Computed values

Compound	Space group	System	Method	Remark	Result
vanadium–niobium neutral-atom pair in isolation	-	lowest electronic state found, positive when Nb carries the partial positive charge	scalar-relativistic r²SCAN	-	dipole moment (1.2 Å apart) 0.18 D; dipole moment (1.3 Å apart) -0.07 D; dipole moment (1.4 Å apart) -0.22 D; dipole moment (1.5 Å apart) -0.17 D; dipole moment (1.6 Å apart) 0.00 D; dipole moment (1.8 Å apart) 0.07 D
amorphous multicomponent oxide with In, Ga and Zn cations in a mole ratio of 1:2:1	-	Zn atom (bonded to 4 O; to 5 O without the defect; 2.11 Å from the defect) at an O vacancy (charge 0; the missing O was bonded to 2 Ga and 1 Zn; nearest metals Ga at 1.5 Å, Ga at 1.6 Å, Zn at 2.1 Å, Zn at 3.4 Å and Ga at 3.5 Å)	HSE06 on r²SCAN geometries	such values missed their lab check; a learned potential made the glass	quadrupole coupling C_Q of ⁶⁷Zn -26.5 MHz
the reaction Al(C2H5)2(Cp)* → Al(C2H5)(Cp)* + C2H5* on Al/Co-terminated CoAl(110)	-	-	rev-vdW-DF2	this method puts whole depositions too far uphill	reaction energy (each species adsorbed separately) -0.33 eV
bare Co(0001)	-	reaction MoCp2H2 → MoH(C5H5)2* + H* (MoCp2H2 = bis(cyclopentadienyl)dihydridomolybdenum), 0.84 nm² cell	optB88-vdW//r²SCAN+rVV10	r2SCAN+rVV10 missed its lab check on barriers	transition-state energy (relative to the separated reactants) -1.56 eV
gaseous c-C4F8⁻	-	doublet, anion of: octafluorocyclobutane	ωB97X-D3(BJ)	-	zero-point energy 1.141 eV
gas-phase reaction GeMe3(OtBu) → GeMe2(OtBu) + Me	-	-	r²SCAN-D4//PBE0-D3(BJ)	-	bond dissociation enthalpy at 298 K 303.1 kJ/mol
formation of cyclo[C(CH2CH3)CH2CH2CHCH]* and H* from cyclo[C(CH2CH3)CH2CH2CH2CH]* on the Mo(110) facet	-	-	RPBE//rev-vdW-DF2	-	activation barrier from the adsorbed reactant 0.47 eV; energy of the transition state relative to the gas-phase reactant 0.51 eV
O vacancy near the interface of amorphous Al2O3 on the (001) surface of bixbyite In2O3	-	2.5 Å into the bixbyite In2O3 from interface 2, total charge 0, reaction: the O vacancy + H2 → 2 H on its cations	RPBE + transition-state theory with a kT/h prefactor	one path at one site in one model; not checked against measurements	log10 of the zero-point-corrected forward rate per second (at 125 °C) 8.1; log10 of the zero-point-corrected forward rate per second (at 400 °C) 10.3; log10 of the zero-point-corrected reverse rate per second (at 125 °C) 0.5; log10 of the zero-point-corrected reverse rate per second (at 400 °C) 5.8
AlN	P63mc	(10-10) cleavage through a layer of interstitial H, WZ phase, H coverage of the plane 6.47 nm⁻² = 1 per 1×1 surface cell, cell charge q = 0, interlayer distance at the cut 1.79 Å, both surfaces Al–N terminated	PBEsol on rescaled r²SCAN geometries	not checked against measurements; may depend on the slab's thickness	change in the relaxed work of separation per H atom (its segregation energy from the crystal to the new surface, negative if it embrittles) -2.85 eV; relative change in the relaxed work of separation (from the pure crystal's) -62.8 %; relaxed work of separation (both faces together) 1.746 J/m²
solid Ru(C9H15O2)3 (C9H15O2 has SMILES CCCCC(C(C)=O)=C(C)[O-])	-	molecular crystal, sp. gr. P-1, Z(primitive) = 2, assumed isotypic with the Co analogue	r²SCAN+rVV10//rev-vdW-DF2	the same calculation in rev-vdW-DF2 missed its lab check on differences between like compounds	static sublimation energy (no vibrations) 212.1 kJ/mol; sublimation enthalpy at 298 K (estimated as the static energy minus 2RT) 207.1 kJ/mol
Ruddlesden-Popper Sr3Ti2O7 supercell (2 f.u.) containing 1 La on the Sr sublattice and 1 Sc on the Ti sublattice	-	most stable arrangement identified, P1 cell fully relaxed at 0 GPa	GGA-PBEsol	not checked against measurements	calculated band gap 1.82 eV
H2 adsorbed on the Si/Ti-terminated Ti5Si3(0001) surface	-	-	rev-vdW-DF2	this method missed its lab check on binding energies; the program warned about an electronic state	harmonic free energy of adsorption at 10 Pa (200 °C) 0.58 eV; harmonic free energy of adsorption at 10 Pa (300 °C) 0.77 eV; harmonic free energy of adsorption at 10 Pa (400 °C) 0.95 eV